First-principles data

According to Hartree-Fock+SOC, AgLiHgSiTe4 (I-4) has a shear modulus (VRH average) of 15.00 GPa, a VRH Young's modulus of 38.38 GPa, an elastic constant C11 of 46.17 GPa, an elastic constant C12 of 26.35 GPa and an elastic constant C13 of 19.71 GPa.